{"compound": "surface reaction CH3OH(ads) → CH3O(ads) + H(ads) on Cp-covered Ir(211) (1.6 Cp nm⁻²)", "system": "slab area 1.82 × 10⁻¹⁴ cm² per cell", "method": "optB88-vdW//rev-vdW-DF2", "remark": "the same calculation in rev-vdW-DF2 missed its lab check on clean surfaces' barriers", "activation energy (E_a) relative to the adsorbed reactant state [eV]": 0.51, "reverse barrier height, E_b,rev, from products at infinite separation on the surface [eV]": 1.25}
{"compound": "antiferrodistortive strontium titanium trioxide", "system": "Os_{Ti} center, charge -1, spin 1/2, about C4h symmetry, nucleus: Os with 6 O at 1.99 to 2.02 Å, part of the defect and with the most spin", "method": "DD-PBE0 on HSE06 geometries", "remark": "transition-metal guests' couplings missed their lab check; much of the isotropic part may be the PAW potential's error; the PAW potential made test molecules' isotropic parts too large; some of the distortion may be the host's own; the orbital term is left out, and may be large; the isotropic part lacks core polarization", "¹⁸⁹Os isotropic hyperfine coupling constant [MHz]": -363}
{"compound": "Pd_3/1T-SnS2 (monolayer)", "system": "energetically preferred 3D or upright adsorption geometry", "method": "r²SCAN+rVV10", "r_min(Pd-Pd) within the cluster [angstrom]": 2.54, "distance to the nearest surface S atom [angstrom]": 2.21, "net Bader charge of the cluster [e]": 0.18, "sum of the Hirshfeld spin moments of the cluster atoms [μ_B]": 1.9, "E_adh (vs. isolated cluster at its as-adsorbed geometry, positive if bound) [eV]": 2.78}
{"compound": "a parallel bilayer of H-WTe2 in AbA BcB stacking", "system": "sites lettered from the bottom, anions in capitals", "method": "rev-vdW-DF2", "remark": "not checked against measurements; sensitive to the choice of valence shells", "spacing of the atomic planes bounding the van der Waals gap [angstrom]": 3.463}
{"compound": "reaction Al(CH3)2Cl* → Al(CH3)Cl* + CH3* on Al/Sc-terminated Al3Sc(111) precovered with 2.5 (MeCp) per nm²", "system": "slab area 2.03 × 10⁻¹⁴ cm² per cell", "method": "harmonic transition-state theory on RPBE//rev-vdW-DF2", "remark": "the surface itself rearranges; the layer rearranges into a higher form than its reference, and a lower one may exist; may include a further rebuilding of the surface; may be too fast, as any rise to the separated fragments isn't counted; the reactant is unbound in this method, so this means little", "log10 k_fwd (s⁻¹) at 200 °C": 6.0, "log10 k_fwd (s⁻¹) at 300 °C": 7.1, "log10 k_fwd (s⁻¹) at 400 °C": 7.9}
{"compound": "the reactant complex of the gas-phase abstraction Al(C2H5)3 + F → Al(CH3CH)(C2H5)2 + HF", "system": "doublet", "method": "ωB97M-V//ωB97X-D3(BJ)", "remark": "not checked against measurements", "enthalpy relative to the separated reactants at 298 K [kJ/mol]": -386.7}
{"compound": "ferroelectric Pca2_1 Hf0.5Zr0.5O2(001) film sandwiched between Ti-terminated TiN(111) electrodes under short-circuit conditions", "system": "8 cation planes thick, ordered alloy, rock-salt TiN strained to fit the film, abrupt single-domain model, polarization counted from cubic fluorite, polarized from bottom to top, with one O vacancy between cation planes 5 and 6 from the bottom, on a site that is threefold in the bulk, one per 79 Å², neutral cell", "method": "PBEsol on r²SCAN+rVV10 geometries", "remark": "not checked against measurements; the film became distorted at an interface", "defect formation energy of the vacancy (chemical potential from O2 at 0 K, no correction applied) [eV]": 6.24}
{"compound": "glassy InGaZnO4", "system": "In atom (neighbours O at 2.07, 2.10, 2.17, 2.17 and 2.18 Å; nearest metal Ga at 3.02 Å; 4.96 Å from the defect) at an O vacancy holding one H (charge 0; as H on metal; the missing O was bonded to 3 In and 1 Zn; nearest metals Zn at 1.8 Å, In at 2.2 Å, In at 2.4 Å, In at 2.4 Å and Ga at 3.7 Å)", "method": "LAK on r²SCAN geometries", "remark": "not checked against measurements; a learned potential made the glass; it may ionize in a larger cell; the isotropic part lacks core polarization; this form is never the stable one in HSE06", "¹¹⁵In isotropic hyperfine coupling constant [MHz]": 87.0, "¹¹⁵In hyperfine coupling tensor principal component (smallest in magnitude) [MHz]": 83.0, "principal value of A(¹¹⁵In) with the second-largest magnitude [MHz]": 83.0, "largest-magnitude eigenvalue of the In-115 hyperfine matrix [MHz]": 94.0}
{"compound": "wurtzite gallium mononitride", "system": "Ca_{Ga}–Be_{Ga} complex, lowest formation energy configuration for each q", "method": "DFT-r2SCAN", "remark": "not checked against measurements", "lowest principal elastic dipole moment at charge 0 (positive sign: defect expands the lattice) [eV]": -0.4, "P_2 (q = 0), elastic dipole tensor eigenvalue with P_1 ≤ P_2 ≤ P_3 (positive for expansion) [eV]": 3.9, "maximum eigenvalue of the elastic dipole tensor P_ij for q = 0 (positive = expansive) [eV]": 11.7}
{"compound": "gaseous AlMe2(GeH3)", "system": "name: (germyl)dimethylaluminium", "method": "binary-encounter-Bethe (BEB) theory on Hartree-Fock orbitals with an ωB97M-V threshold", "remark": "this method missed its lab check", "maximum total electron ionization cross section σ_max [Å²]": 14.0}
{"compound": "pristine monoclinic WO3(001) slab after adding 2.8 HF per nm² as adsorbate", "system": "periodic surface cell, 1.08 nm² in area", "method": "r²SCAN+rVV10", "mean net atomic charge (Bader) of added H with 1 O neighbours [e]": 0.65, "d_H-O (avg.), added H bound to 1 O [angstrom]": 0.980}
{"compound": "hydroxylated wurtzite ZnO(0001), with 5.6 bridging OH per nm²", "system": "band of the symmetric Mo-O stretch of O bonded to Mo and Zn (one mode per cell) at the reacting site after the step O-H* + MoO2Cl2 → O-MoO2Cl* + HCl, 1.1 nm² cell", "method": "r²SCAN+rVV10", "remark": "not checked against measurements; the slab has an unscreened polarization field; the product may have lower forms", "IR intensity per cell with the field normal to the surface [km/mol]": 49}
{"compound": "a free-standing (110) film of 8 cation layers cut from monoclinic (P21/c) Hf0.5Zr0.5O2", "system": "Hf and Zr in alternate planes, with 3 NH3 taken up on each face per 38 Å² cell", "method": "r²SCAN+rVV10", "remark": "not checked against measurements; some molecules are loosely bound and turn easily; sensitive to the arrangement of H", "average bond length of NH2 bonded to 2 cations on the surface with the lower vacuum level [angstrom]": 2.29, "average partial charge (Bader) on NH2 attached to 2 cations on the face where the vacuum level is lower [e]": -0.62, "mean Bader charge of NH3 bound to no cations (at the face with the lower vacuum level) [e]": 0.01, "avg. bond length of NH3 bound to 1 cation (lower-E_vac face) [angstrom]": 2.36, "mean QTAIM charge of NH3 bonded to 1 cation at the surface with the lower vacuum energy level [e]": 0.05, "mean M–(μ_3-O) bond distance on the face with the lower vacuum energy level [angstrom]": 2.11}
{"compound": "zinc-blende boron monophosphide", "system": "Cl_{i} center, charge state +1, free-carrier scattering neglected", "method": "PBEsol (partly with r²SCAN force constants) + T-matrix and Boltzmann transport", "remark": "the same calculation in r2SCAN missed its lab check on dopants that give free carriers; from a small supercell, whose images affect the defect strongly", "critical defect concentration for a 10% drop in κ_L at 300 K [cm^-3]": 3.2e+18, "critical defect concentration for a 50% drop in κ_L at 300 K [cm^-3]": 5.1e+19}
{"compound": "amorphous 5:1:3 indium-gallium-zinc oxide", "system": "O atom (neighbours In at 2.09 Å (which has 5 O), In at 2.09 Å (4 O), In at 2.20 Å (6 O), Zn at 2.21 Å (5 O); 2.74 Å from the defect) at an O vacancy with one H 2.3 Å away (charge 0; as H on metal; the missing O was bonded to 3 In and 1 Zn; the metals nearest to the vacant site are In at 1.9 Å, In at 2.0 Å, In at 2.7 Å, Zn at 2.7 Å and In at 3.4 Å)", "method": "HSE06 on r²SCAN geometries", "remark": "not checked against measurements; a learned potential made the glass; the structure isn't a minimum in HSE06; this form is never the stable one in HSE06", "contact hyperfine parameter for O-17 [MHz]": -36.6, "smallest-magnitude principal value of the ¹⁷O hyperfine tensor [MHz]": -27.0, "intermediate-magnitude principal component of the oxygen-17 hyperfine interaction [MHz]": -27.1, "¹⁷O hyperfine principal value (largest in magnitude) [MHz]": -55.7}
{"compound": "amorphous In-Ga-Zn oxide (In:Ga:Zn = 1:1:4)", "system": "Zn atom (bonded to 5 O at 2.01 to 2.15 Å), defect-free, quenched sample 5", "method": "LAK on r²SCAN geometries", "remark": "such values missed their lab check; a learned potential made the glass", "QCC C_Q for Zn-67 [MHz]": 19.0}
{"compound": "fluorinated m-HfO2(-111) with 18.3 F/nm²", "system": "ligand transfer F* + CCl4 → Cl* + CFCl3, which hands Cl to a top Hf atom (originally bonded to 5 F and 3 O), periodic surface cell, 1.31 nm² in area", "method": "RPBE//r²SCAN+rVV10", "remark": "not checked against measurements; other bonds change too; the product has a lower form; the starting site has a lower form; the surface is metastable, as it has a lower form", "energy of reaction between the separated reactants and the separated products [eV]": 1.36, "desorption energy of the product molecule [eV]": -0.44}
{"compound": "reaction Ti(cyclo[CCHCHCHCH])* → Ti* + cyclo[CCHCHCHCH]* on Al-terminated γ-TiAl(110) precovered with 15.3 Al per nm²", "system": "slab area 1.37 × 10⁻¹⁴ cm² per cell", "method": "harmonic transition-state theory on rev-vdW-DF2", "remark": "this method missed its lab check on clean surfaces' barriers; the barrier may be far too high, as the path may not begin at the reactant's lowest pose; only an estimate, as no saddle converged", "base-10 logarithm of the per-site reverse rate constant in s⁻¹ at 300 °C and unit coverages": 11.1}
{"compound": "zinc-blende gallium monoarsenide", "system": "Zn_{Ga}–Si_{As} complex, charge -1, spin 1/2, about C3v symmetry, nucleus: As with 1 Zn at 2.43 Å and 3 Ga at 2.43 to 2.44 Å, 4.02 Å from the atom with the most spin, mean of 3 alike", "method": "DFT-HSE06", "remark": "the isotropic part lacks core polarization; in a test radical the isotropic part was over 25% off the all-electron value", "principal HFCC A(⁷⁵As), smallest in magnitude [MHz]": 11.2, "⁷⁵As hyperfine principal component A_2 (ordered by magnitude) [MHz]": 13.0, "arsenic-75 hyperfine tensor eigenvalue with the largest absolute value [MHz]": 51.8}
{"compound": "amorphous Ta2O5 between TiN(001) electrodes", "system": "mean line of the regular N atoms inside the electrode in a stack", "method": "PBEsol ΔSCF on r²SCAN geometries", "remark": "one small model of the interface", "N 1s BE (vs. E_F, calibrated to one measured line) [eV]": 397.39}
{"compound": "diamond cubic elemental silicon", "system": "Pt_{Si}–Bi_{Si} complex, charge 0, spin 1/2, about Cs symmetry, nucleus: Si with 3 Si at 2.34 Å and 1 Bi at 2.62 Å, 4.34 Å from the atom with the most spin, mean of 2 alike", "method": "PBEsol on HSE06 geometries", "remark": "the ground state is unsure; the isotropic part lacks core polarization", "isotropic HFCC of ²⁹Si [MHz]": -9.93, "A_dip(²⁹Si) (A∥ = A_iso + 2A_dip) [MHz]": -4.99}
{"compound": "amorphous 1:1:2 indium-gallium-zinc oxide", "system": "O atom (bonded to 2 In and 2 Zn; 3.06 Å from the defect) at interstitial H (charge -1; as H on metal; nearest metals Zn at 1.7 Å, Zn at 1.8 Å, Zn at 2.8 Å, Zn at 3.0 Å and In at 3.0 Å)", "method": "DFT-r2SCAN", "remark": "not checked against measurements; a learned potential made the glass; usually not the lowest form at this charge; without the cell's charged background, about 0.2 eV higher per unit of positive charge; with the core hole its sign may differ", "O 1s binding energy shift without final-state effects, relative to the O average in the defect-free film [eV]": -0.20, "initial-state contribution to the O 1s binding energy shift, referenced to the same atom with no defect present [eV]": -0.02}
{"compound": "tetragonal ordered AlSb0.5As0.5", "space_group": "P-4m2", "system": "Sn_{Sb} center, alloy with ordered site occupancies", "method": "r²SCAN+rVV10", "tin Bader net charge at a total defect charge of 0 [e]": -1.69, "tin Bader net charge at a total defect charge of -1 [e]": -2.06}
{"compound": "amorphous In-Zn-O with In:Zn = 2:1", "system": "In atom (bonded to 5 O; 3.72 Å from the defect) at interstitial H (charge -1; as H on metal; nearest metals In at 1.7 Å, Zn at 1.8 Å, In at 2.1 Å, In at 3.3 Å and In at 3.4 Å)", "method": "LAK on r²SCAN geometries", "remark": "such values missed their lab check, which had only other elements; a learned potential made the glass; usually not the lowest form at this charge", "¹¹⁵In quadrupole coupling C_Q (eQV_zz/h) [MHz]": -163}
{"compound": "adsorbed Co monomer on the p(2×2) buckled-dimer phase of clean Ge(100)", "system": "surface reaction allowed", "method": "rev-vdW-DF2", "remark": "the same calculation in r2SCAN+rVV10 missed its lab check; may include a change of the surface itself; an atom lies within the surface; it reacts with the surface, and a lower structure may well be missing", "adatom adsorption energy vs. free atom, sign chosen so that positive means bound [eV]": 4.84}
{"compound": "uncovered (110) face of molybdenum", "system": "surface Mo atom (bonded to 10 Mo, and to N, C and Co of the adsorbate; 0.2 Å above the adsorbate-free surface's top heavy atom; one of 2 alike) beside intact adsorbed Co(CO)3(NO), surface coverage 0.89 nm⁻²", "method": "RPBE ΔSCF on r²SCAN+rVV10 geometries", "remark": "its lab check passed, but had no case like this", "Mo 3d5/2 binding energy (referenced to the Fermi level, calibrated to one measured line) [eV]": 227.97, "XPS chemical shift of Mo 3d5/2 from the substrate component [eV]": 0.07}
{"compound": "amorphous 1:3:6 indium-gallium-zinc oxide", "system": "Zn atom (bonded to 4 O at 1.89 to 2.06 Å), defect-free quenched configuration #7", "method": "r²SCAN with semicore states", "remark": "such values missed their lab check; a learned potential made the glass", "QCC C_Q for Zn-67 [MHz]": 28.5}
{"compound": "N adatom on Rh(211) precovered with 9.4 NH per nm²", "system": "slab area 1.07 × 10⁻¹⁴ cm² per cell", "method": "rev-vdW-DF2", "remark": "the layer rearranges into a higher form than its reference, and a lower one may exist", "closest N(ads)–Rh(surf) contact [angstrom]": 1.85}
{"compound": "interstitial H in amorphous In-Ga-Sn-Zn oxide (In:Ga:Sn:Zn = 2:1:1:2)", "system": "sample #5 (145 atoms), Fermi level at the CBM, relative to ½H2", "method": "HSE06 (relaxed in HSE06)", "remark": "a learned potential made the glass; the activation energy is too high, to judge by measurements on In-Ga-Zn oxides", "E_form,min + E_mig (long-range), charge +1 [eV]": 0.06}
{"compound": "cubic cobalt metal (Co)", "space_group": "Fm-3m", "system": "loosely packed step along the [11-2] direction on the (111) facet, vicinal (132), 4.9 Å terraces, step height 1 ML, no reconstruction, Co site with CN = 11 for r_cut = 2.94 Å", "method": "DFT-PBEsol", "displacement u_⊥ from the bulk lattice site (normal to the vicinal plane, positive outwards) [angstrom]": 0.05, "mean signed deviation of bond lengths from their bulk values [%]": -0.3, "centre of the occupied d band (ε_d − E_F) [eV]": -2.26, "atomic magnetic moment [μ_B]": 1.64}
{"compound": "cubic gold dialuminide (AuAl2)", "space_group": "Fm-3m", "system": "B bound to the Al vacancy, B coordinated by 7 Al and 1 Au, one Au displaced from its lattice site onto the Al sublattice", "method": "DFT-r2SCAN", "remark": "rough, from a coarse k-mesh", "defect relaxation volume [Å^3]": -12.6}
{"compound": "amorphous In-Ga-O with In:Ga = 1:5", "system": "H atom (neighbours Ga at 1.62 Å (which has 3 O), Ga at 1.80 Å (4 O); nearest O at 2.56 and 2.76 Å) at an O vacancy holding one H (charge -1; as H on metal; the missing O was bonded to 3 Ga; nearest metals Ga at 1.8 Å, Ga at 1.8 Å, Ga at 2.6 Å, Ga at 3.4 Å and Ga at 3.5 Å)", "method": "LAK on r²SCAN geometries", "remark": "such values missed their lab check, which had only other elements; a learned potential made the glass; metals trap two of the electrons, and in HSE06 such forms are almost never as stable as charge +1; includes a lasting rearrangement of the glass", "C_Q(²H) [MHz]": 0.104, "quadrupolar asymmetry": 0.03}